Calculations on Hg on Sn's site in rutile SnO2 [P42/mnm] (charge 0, spin 1, about D2h symmetry, nucleus: Sn with 6 O at 2.06 to 2.07 Å, 5.73 Å from the atom with the most spin, mean of 8 alike) with HSE06 (remark: the isotropic part lacks core polarization) yield a tin-119 hyperfine tensor eigenvalue with the smallest absolute value of 6.60 MHz, a ¹¹⁹Sn HFC tensor principal value (second largest in magnitude) of 7.07 MHz and a largest-magnitude principal value of the ¹¹⁹Sn hyperfine tensor of 7.19 MHz.